Neutral v_S (site 1 of 2) in beta-NaFeO2-type LiInS2 (32-atom cell) was studied in r²SCAN, where its average outward displacement of the defect's nearest neighbors equals -0.051 angstrom and its greatest distance moved by any host atom equals 0.523 angstrom.
Neutral v_P (site 4 of 4) in ordered In0.5Ga0.5P (P-4m2) (32-atom cell) was studied in r²SCAN (remark: doubtful: the cell, or its vacuum, may be too small for this result), where its average outward displacement of the defect's nearest neighbors equals -0.098 angstrom and its greatest distance moved by any host atom equals 0.899 angstrom.
Within r²SCAN, a neutral Ru vacancy in RuIr2Co (I-4m2) (32-atom cell) is found to have an average outward displacement of the defect's nearest neighbors of -0.020 angstrom and a greatest distance moved by any host atom of 0.034 angstrom.
Within r²SCAN, neutral v_Au (site 2 of 5) in ordered Ba0.5Ca0.5Au5 (Pmmm) (24-atom cell) is found to have an average outward displacement of the defect's nearest neighbors of -0.021 angstrom and a greatest distance moved by any host atom of 0.315 angstrom.
Within r²SCAN, neutral v_Sn (next to 3 C and 1 Si) in Sn2Si7C (R3m) (40-atom cell) is found to have an average outward displacement of the defect's nearest neighbors of 0.212 angstrom and a greatest distance moved by any host atom of 0.345 angstrom.
Within GGA-PBEsol, neutral v_Pd in CoPd2 (I4/mmm) (27-atom cell) is found to have an average outward displacement of the defect's nearest neighbors of -0.034 angstrom and a greatest distance moved by any host atom of 0.081 angstrom.
Within GGA-PBEsol, neutral Pt_Cr in CrCoPt2 (P4/mmm) (32-atom cell) (remark: doubtful) is found to have an average outward displacement of the defect's nearest neighbors of 0.042 angstrom and a greatest distance moved by any host atom of 0.059 angstrom.
Within r²SCAN, a neutral In-on-Ga antisite (site 3 of 4) in InGa4NAs4 (Cm) (30-atom cell) is found to have an average outward displacement of the defect's nearest neighbors of 0.137 angstrom and a greatest distance moved by any host atom of 0.151 angstrom.
A neutral Hg vacancy in BaSrHgSn (F-43m) (32-atom cell) was studied in r²SCAN, where its average outward displacement of the defect's nearest neighbors equals 0.014 angstrom and its greatest distance moved by any host atom equals 0.033 angstrom.
Within rVV10, neutral v_S (site 5 of 7) in TiMo3S7Te (P3m1) (36-atom cell) is found to have an average outward displacement of the defect's nearest neighbors of 0.015 angstrom and a greatest distance moved by any host atom of 0.115 angstrom.
Within GGA-PBEsol, neutral v_Si (site 1 of 3) in ordered Si0.5Ge0.125Sn0.375 (Amm2) (32-atom cell) is found to have an average outward displacement of the defect's nearest neighbors of -0.574 angstrom and a greatest distance moved by any host atom of 2.155 angstrom.
Neutral v_S in SrCaSSe (R3m) (28-atom cell) was studied in HSE06, where its average outward displacement of the defect's nearest neighbors equals 0.012 angstrom and its greatest distance moved by any host atom equals 0.028 angstrom.
A neutral Co-on-Ge antisite in Co2GeO4 (Fd-3m) (28-atom cell) was studied in r²SCAN (remark: doubtful: the run may have ended in a false, metastable or unconverged electronic or spin state), where its average outward displacement of the defect's nearest neighbors equals 0.122 angstrom and its greatest distance moved by any host atom equals 0.132 angstrom.
A neutral As vacancy (site 3 of 5) in GaAl7As8 (Amm2) (64-atom cell) was studied in r²SCAN, where its average outward displacement of the defect's nearest neighbors equals -0.233 angstrom and its greatest distance moved by any host atom equals 0.324 angstrom.
A neutral P vacancy (site 1 of 4) in Ga3AlP4 (P-1) (32-atom cell) was studied in r²SCAN, where its average outward displacement of the defect's nearest neighbors equals -0.126 angstrom and its greatest distance moved by any host atom equals 0.500 angstrom.
Within r²SCAN, neutral v_Sc (14-fold site) in MgSc4RuGa2 (R-3m) (32-atom cell) is found to have an average outward displacement of the defect's nearest neighbors of -0.029 angstrom and a greatest distance moved by any host atom of 0.283 angstrom.
Neutral Ti_Te (site 6 of 7) in Zr3TiSeTe7 (P3m1) (36-atom cell) was studied in r2SCAN+D3(BJ), where its average outward displacement of the defect's nearest neighbors equals -0.076 angstrom and its greatest distance moved by any host atom equals 0.165 angstrom.
Neutral Sr_Ba in ordered Ba0.5Sr0.5Te (P4/mmm) (32-atom cell) was studied in r²SCAN, where its average outward displacement of the defect's nearest neighbors equals -0.067 angstrom and its greatest distance moved by any host atom equals 0.068 angstrom.
A neutral O vacancy (site 2 of 4) in LaScGe2O7 (C2) (33-atom cell) was studied in HSE06 (remark: doubtful: the result may have an error that comes from the set-up or the analysis), where its average outward displacement of the defect's nearest neighbors equals -0.188 angstrom.
Neutral v_Pd in CdPd3O4 (Pm-3n) (32-atom cell) was studied in r²SCAN, where its average outward displacement of the defect's nearest neighbors equals 0.092 angstrom and its greatest distance moved by any host atom equals 0.211 angstrom.
Neutral v_P in In2PBi (I-42d) (32-atom cell) was studied in r²SCAN, where its average outward displacement of the defect's nearest neighbors equals -0.303 angstrom and its greatest distance moved by any host atom equals 0.304 angstrom.
Within r²SCAN, neutral v_Pd (site 3 of 3) in Pd5Ag (P4/mmm) (54-atom cell) is found to have an average outward displacement of the defect's nearest neighbors of -0.052 angstrom and a greatest distance moved by any host atom of 0.055 angstrom.
Neutral Au_La in Ba3LaAu4 (P4/mmm) (32-atom cell) was studied in r²SCAN, where its average outward displacement of the defect's nearest neighbors equals 0.068 angstrom and its greatest distance moved by any host atom equals 0.489 angstrom.
Within r²SCAN, a neutral Sb vacancy in Sc6Sb2P (P-62m) (27-atom cell) is found to have an average outward displacement of the defect's nearest neighbors of 0.012 angstrom and a greatest distance moved by any host atom of 0.113 angstrom.